Calculated properties

Ta2Ni2Mg2O9 (P-3c1, No. 165), neutral O-site vacancy (V_O), O-rich limit | r2SCAN+U | energy of formation: 6.4 eV
ordered In0.5Al0.5BO3 (R-3, No. 148), neutral O-site vacancy (V_O), O-rich limit | r²SCAN | energy of formation: 6.2 eV
FeLaGe2 (P-1, No. 2), neutral Fe-site vacancy (V_Fe), Fe-rich limit | r²SCAN | energy of formation: 0.1 eV
IrBi3Si4Te12 (R3, No. 146), neutral Bi-site vacancy (V_Bi), Bi-rich limit | r2SCAN+rVV10 | energy of formation: 1.9 eV
PaInO4 (P2/c, No. 13), neutral O-site vacancy (V_O), O-rich limit | r²SCAN | energy of formation: 4.6 eV
ZrBaN2 (P4/nmm, No. 129), neutral N-site vacancy (V_N), N-rich limit | PBEsol | energy of formation: 2.6 eV
Ti11Zr2Hf2Cs8GeO35Te (P1, No. 1), neutral Ti-site vacancy (V_Ti), Ti-rich limit | r²SCAN | energy of formation: 6.5 eV
Cd3Zn7Cl16 (Pm), neutral Cd vacancy, Cd-rich | r2SCAN+rVV10 | energy of formation: 0.5 eV
Zn16Mg2P6Se9 (F222, No. 22), neutral Zn-site vacancy (V_Zn), Zn-rich limit | r2SCAN+rVV10 | energy of formation: 1.0 eV
Ti3VO6 (Pc), neutral O vacancy, O-rich | r²SCAN | energy of formation: 6.0 eV
NbCsTeO6 (Imma, No. 74), neutral O-site vacancy (V_O), O-rich limit | PBEsol | energy of formation: 2.0 eV
ordered Ba4AgAsSe1.5S0.5 (P-4m2, No. 115), neutral Ag-site vacancy (V_Ag), Ag-rich limit | r²SCAN | energy of formation: -0.2 eV
monoclinic TaLaO4, neutral Ta-site vacancy (V_Ta), Ta-rich limit | r²SCAN | energy of formation: 15.3 eV
Hf4Pt4InSn3 (P-43m), neutral Hf vacancy, Hf-rich | r²SCAN | energy of formation: 3.7 eV
TiAs2O5 (P-421m, No. 113), neutral O-site vacancy (V_O), O-rich limit | HSE06 | energy of formation: 2.8 eV
ScGeTe3 (P-31m, No. 162), neutral Ge-site vacancy (V_Ge), Ge-rich limit | r2SCAN+rVV10 | energy of formation: 1.7 eV
Sn3ZnNi4Ta2Hf2 (P-42m, No. 111), neutral Ni-site vacancy (V_Ni), Ni-rich limit | r²SCAN | energy of formation: 2.7 eV
Sc3CuO6 (R3, No. 146), neutral O-site vacancy (V_O), O-rich limit | r²SCAN | energy of formation: 2.3 eV
MnCoRhSb (F-43m), neutral Co vacancy, Co-rich | r²SCAN | energy of formation: -0.3 eV
NaLiBe3O4 (P-1), neutral O vacancy, O-rich | r²SCAN | energy of formation: 7.3 eV
BeZn20S20 (P1, No. 1), neutral Zn-site vacancy (V_Zn), Zn-rich limit | r²SCAN | energy of formation: 0.2 eV
tulameenite (CuPt2Fe), neutral Fe-site vacancy (V_Fe), Fe-rich limit | r²SCAN | energy of formation: 1.3 eV
Re3VN2 (P-6m2, No. 187), neutral N-site vacancy (v_N), N-rich limit | r²SCAN | energy of formation: 2.4 eV
VMg3S4 (P-3m1, No. 164), neutral vanadium-site vacancy (v_V), V-rich limit | r2SCAN+rVV10 | energy of formation: 1.2 eV
BaIrAs3 (I4mm), neutral Ba vacancy, Ba-rich | r²SCAN | energy of formation: 2.9 eV
Bi2WO6 (C2/m), neutral O vacancy, O-rich | r²SCAN | energy of formation: 3.8 eV
NiPd3Si4 (Pm), neutral Ni vacancy, Ni-rich | r²SCAN | energy of formation: 1.9 eV
InLiS2 (Pna21, No. 33), neutral In-site vacancy (V_In), In-rich limit | r2SCAN+rVV10 | energy of formation: 5.4 eV
Ca2MgFeC4O12 (P-1, No. 2), neutral O-site vacancy (V_O), O-rich limit | r2SCAN+U | energy of formation: 4.9 eV
Sc7GaAs8O32 (P-4m2, No. 115), neutral O-site vacancy (V_O), O-rich limit | r²SCAN | energy of formation: 2.1 eV
Hf3TaNi4InSn3 (P-4m2), neutral Ni vacancy, Ni-rich | r²SCAN | energy of formation: 2.3 eV
Co3Pt5 (Cmmm), neutral Pt vacancy, Pt-rich | r²SCAN | energy of formation: 1.7 eV